- Cu2O3 (space group Fdd2), (010) surface, 5.9 Å film: LDA+U electron affinity 6.98 eV
- beta-BiNbO4: SevenNet-0 (machine-learned potential) formation energy -2.10 eV per atom